Calculated properties

crystal; case; method; new Ge–H bond length in the product [Å]
Ge(110), with one H on each top Ge atom; "etch step (*Ge)GeF3 + HF(g) + NH3(g) → *GeH + GeF4(g) + NH3(g) (HF breaking the last Ge-Ge back bond, with NH3 as the proton's relay; once the site has reacted with 2 HF), 1.36 nm² cell"; r²SCAN+rVV10; 1.54